First-principles data

We ran scalar-relativistic MP2 on an isolated pair of neutral Be and Zr atoms (lowest electronic state found, relative to the separate atoms) (remark: not checked against measurements) and found that its interaction energy at a separation of 1.4 Å is 5.903 eV, its interaction energy at a separation of 1.5 Å is 4.017 eV, its interaction energy at a separation of 1.6 Å is 2.692 eV, its interaction energy at a separation of 1.8 Å is 1.044 eV, its interaction energy at a separation of 2 Å is 0.442 eV and its interaction energy at a separation of 2.2 Å is 0.005 eV.
We ran scalar-relativistic PBE0 on an isolated pair of neutral N and La atoms (lowest electronic state found, classical scattering by the repulsive part of the potential, by centre-of-mass energy) (remark: not checked against measurements) and found that its elastic momentum-transfer cross section Qm at 100 eV is 2.96 Å², its elastic momentum-transfer cross section Qm at 300 eV is 1.81 Å², its elastic momentum-transfer cross section Qm at 1000 eV is 0.868 Å² and its elastic momentum-transfer cross section Qm at 3000 eV is 0.393 Å².
We ran DFT-PBEsol on Rh on Ta's site in θ-TaN in P-6m2 (remark: not checked against measurements) and found that its trace of the relaxation volume tensor is 0.3 Å³, its dE_f/dε for biaxial strain in the (001) plane, tension positive is -33 meV/% and its ∂E_form/∂ε for [100] uniaxial loading with free lateral relaxation, tensile strain positive is -12 meV/%.
We ran HSE06 (relaxed in HSE06) + transition-state theory with r²SCAN prefactors on an O vacancy in amorphous Ga2O3 (180-atom sample no. 2) (remark: a learned potential made the glass; not checked against measurements) and found that its log D (base 10, D in cm²/s) for the +2 charge state at 100 °C is -26.0, its log D (base 10, D in cm²/s) for the +2 charge state at 200 °C is -20.8, its log D (base 10, D in cm²/s) for the +2 charge state at 300 °C is -17.5 and its log D (base 10, D in cm²/s) for the +2 charge state at 400 °C is -15.2.
When the solute Si on the (111) surface of Cu in Fm-3m (unreconstructed, with the B step (close-packed, with a triangular microfacet), on the vicinal (332) surface with terraces 11.7 Å wide, one Si per 7.6 Å of step, with Si in place of a top-layer Cu atom in the terrace's middle) is calculated with DFT-PBEsol, the height h above the ideal (unrelaxed) terrace is -0.03 Å and the minimum Si-Cu distance is 2.47 Å.
When C on O's site in alpha-Al2O3 in R-3c (charge -1, spin 1/2, about C2 symmetry, nucleus: O with 4 Al at 1.84 to 1.99 Å, 2.79 Å from the atom with the most spin, mean of 2 alike) is calculated with PBEsol on HSE06 geometries, the a_iso(¹⁷O) is -3.02 MHz, the ¹⁷O anisotropic hfi parameter (A∥ − a)/2 is -2.06 MHz, the ¹⁷O quadrupolar coupling constant CQ is 2.77 MHz and the Voronoi atomic spin population ρ is 0.013 electrons.
We ran CCSD(T)//ωB97X-D3(BJ) on gaseous ZnMeBr (name: bromo(methyl)zinc) and found that its IE_v is 10.49 eV.
When the gas-phase dissociative electron attachment e⁻ + B(SiH3)Cl2 → B(SiH3)Cl⁻ + Cl is calculated with PBE0-D3(BJ)//ωB97X-D3(BJ) (remark: not checked against measurements; a ground state's spin is unsure), the thermodynamic threshold (T = 0 K) is 4.02 eV.
We ran rev-vdW-DF2 on Ni/Si-terminated NiSi(010) with one Si atom 5.0 Å below the surface replaced by C (axes b < a < c) and found that its height h of C above the top atoms of the bare surface is -5.06 Å, its deviation of the carbon atom from the regular lattice position is 0.17 Å, its C–Ni NN distance is 1.99 Å, its atoms-in-molecules (AIM) charge of carbon is -0.69 e and its largest shift in a host atom's position is 0.41 Å.
We ran DFT-PBEsol on Pt_4 cluster on monolayer WS2 (unreacted with the surface) (remark: the same calculation in r2SCAN+rVV10 missed its lab check) and found that its energy of the heaped or upright form less the flat-lying form is -1.48 eV.
When a Si atom (bonded to 3 O at 1.63 to 1.64 Å and 1 Si at 2.38 Å; 1.4 Å from the defect's centre; 2.4 Å into the amorphous SiO2 from the interface) at an O vacancy (charge 0; 2.2 Å into the amorphous SiO2 from the interface) in a stack of SiO2/Si(111) interface is calculated with PBEsol ΔSCF on HSE06 geometries (remark: atoms' shifts narrowly missed their lab check; one small model of the interface; the frozen core made Si's shifts 12% too large in test molecules), the Si 2p binding energy shift with respect to the same atom without the defect is -0.68 eV, the initial-state part of the defect-induced Si 2p BE shift (same atom, with vs. without the defect) is -0.27 eV and the final-state (screening) contribution to the Si 2p binding energy shift relative to the same atom in the defect-free structure is -0.41 eV.
When a polar o-phase (Pca21) Hf0.5Zr0.5O2 (001) film with 6 layers of metal ions and vacuum on both sides (polar axis c, Hf and Zr in alternate planes, with 2 × (OH⁻ added on the positive face and H⁺ added on the negative face) per 26 Å² cell, faces named by its polarization as cut) is calculated with r²SCAN+rVV10 (remark: not checked against measurements; the film left that phase as it relaxed, and what it became depends on the search), the interlayer spacing between cation layers 1 and 2 (numbered from the positively polarized surface) is 2.631 Å, the interlayer spacing between cation layers 2 and 3 (numbered from the positively polarized surface) is 2.606 Å, the interlayer spacing between cation layers 3 and 4 (numbered from the positively polarized surface) is 2.620 Å, the interlayer spacing between cation layers 4 and 5 (numbered from the positively polarized surface) is 2.606 Å and the interlayer spacing between cation layers 5 and 6 (numbered from the positively polarized surface) is 2.632 Å.
When the gas-phase electron–InCl2I collision process yielding the InClI⁺ fragment ion, a neutral Cl atom and 2 free electrons is calculated with ωB97M-V//ωB97X-D3(BJ) (remark: not checked against measurements), the thermodynamic threshold (T = 0 K) is 11.37 eV.
When Al(N(CH3)2)Cp adsorbed on Al/Sc-terminated Al3Sc(111) is calculated with RPBE//rev-vdW-DF2 (remark: the same calculation in rev-vdW-DF2 missed its lab check), the formation energy w.r.t. Al(s) + CH4(g) + NH3(g) + H2(g) is 8.26 eV.
We ran transition-state theory on optB88-vdW//r²SCAN+rVV10 on the reaction Ru(chd)(CO)3 → Ru(chd)(CO)2* + CO (Ru(chd)(CO)3 = tricarbonyl(1,3-cyclohexadiene)ruthenium) on H/Si(100)-(2×1) at one H per dimer atom (1.18 nm² cell, gas at 10 Pa) (remark: r2SCAN+rVV10 missed its lab check on sticking probabilities) and found that its log10 of the site-normalised net rate (s⁻¹) at 150 °C, parallel reactions not considered is -9.9, its log10 of the site-normalised net rate (s⁻¹) at 250 °C, parallel reactions not considered is -8.1, its log10 of the site-normalised net rate (s⁻¹) at 350 °C, parallel reactions not considered is -6.8 and its log10 of the site-normalised net rate (s⁻¹) at 450 °C, parallel reactions not considered is -5.8.
When a W_i center in cassiterite (SnO2) is calculated with DFT (r2SCAN) (remark: the guest may have taken a host atom's site), the net atomic charge of W from Bader analysis, defect charge state +6 is 3.11 e.
When yttrium-doped TiO2 anatase (4 Y in place of titanium and 2 vacant oxygen sites in 8 formula units) (lowest arrangement found, stress-free, space group C2/c, the ideal anatase cell's axes a ≤ b) is calculated with PBEsol on r²SCAN+rVV10 geometries (remark: not checked against measurements; the anatase cell is probably only metastable; the anatase cell is partly reconstructed), the average Born effective charge of Ti along the a axis is 4.14 e, the average Born dynamical charge of Ti along b is 4.50 e, the site-averaged BEC of Ti along c is 4.57 e, the average Born effective charge of Y along the a axis is 4.24 e, the average Born dynamical charge of Y along b is 3.94 e and the site-averaged BEC of Y along c is 4.08 e.
When O loss from RhO(acac)* to give Rh(acac)* and O* on Rh(211) (acac: acetylacetonate) is calculated with optB88-vdW//rev-vdW-DF2 (remark: this method puts whole depositions too far uphill), the ΔrE for separately adsorbed species is -0.03 eV.
When an N atom (in Cl2H3HfN2; bonded to H, N and Hf) of the adsorbed product of the step N-HfCl3* + N2H4 → N-HfCl2(NHNH2)* + HCl (earlier: HfCl4 binds at N-H and loses Cl as HCl) on β-Si3N4(0001) with 6.0 NH2 and 6.0 NH per nm² (coverage 0.67 per nm²) is calculated with r²SCAN ΔSCF on r²SCAN+rVV10 geometries (remark: its lab check passed, but had no case like this; the product may have lower forms), the N 1s binding energy (referenced to the vacuum level of the adsorbate-free surface, calibrated to one measured line) is 402.20 eV, the ΔBE(N 1s) vs. the substrate peak is 1.78 eV, the N 1s core-level shift excluding final-state screening, relative to the same line of the substrate is 1.18 eV and the N 1s core-level shift from the substrate line (final-state part only) is 0.60 eV.
We ran vdW-DF2 on HF on Pt(111) with one fcc-hollow O per four surface Pt atoms in a (2×2) arrangement (coverage 0.94 per nm², intact) (remark: not checked against measurements) and found that its Ead (negative values indicate attraction to the surface) is -0.26 eV.
We ran ωB97M-V//ωB97X-D3(BJ) on the gas-phase dissociative electron attachment e⁻ + n-Si4H10 → SiH3SiH2SiH2 + SiH3⁻ (parent molecule: tetrasilane) (remark: not checked against measurements) and found that its thermodynamic threshold (T = 0 K) is 1.76 eV.
When the reaction Ru(EtCp)2 → C14H17Ru* + H* (by C-H scission, and then H2O leaves to the gas; Ru(EtCp)2 = bis(ethylcyclopentadienyl)ruthenium) at a full inhibitor layer of acetylacetone (enol) (bound by Hacac + OH* → C5H7O2* + H2O; 2.8 per nm²) on native oxide of Co metal (wurtzite CoO(0001) model, 5.7 bridging OH groups per nm²) (1.40 nm² cell, gas at 10 Pa) is calculated with transition-state theory on rev-vdW-DF2//r²SCAN+rVV10 (remark: not checked against measurements; from a constrained structure, not a true saddle; other bonds change too; the highest top is that of the by-product's leaving; the true top may be higher; this method nearly closes the oxide's gap; with estimated vibrations), the Arrhenius activation energy of the reaction from the adsorbed state at 250 °C is 2.91 eV, the lg(k/s⁻¹) for the reaction starting from the adsorbed state, 250 °C is -14.9 and the base-10 logarithm of the reactive sticking coefficient, 250 °C is -27.6.
We ran ωB97M-V/C-PCM//B3LYP-D4 on HO2⁻ oxidation of the germanium–hydrogen bond of GeH(GeH3)2-H, a cluster representing germanium, in aqueous medium (3 further explicit waters, etchant at 1 mol/L, one-step oxidation) (remark: this method missed its lab check; probably too high, as this functional overestimates saddles with a long O-O bond) and found that its ΔG‡ relative to separated reactants (Ge-O and H-O forming, Ge-H and O-O breaking, 25 °C) is 142.2 kJ/mol.
When the bond scission of adsorbed CH3NC(CH3)NCH that gives CH3NC(CH3)NC* and H* on nickel (111) is calculated with RPBE//rev-vdW-DF2, the forward activation barrier from the adsorbed reactant is 0.31 eV.